With PET-MAD corrected by r²SCAN, by classical dynamics, we obtain for Cu₂GeS₄Zr [Pm, #6] (element: Cu, temperature: 600, vacancies: 0) an Arrhenius activation energy of copper diffusivity in the pristine bulk crystal from MD simulations using a DFT-corrected machine-learning potential of 0.74 eV.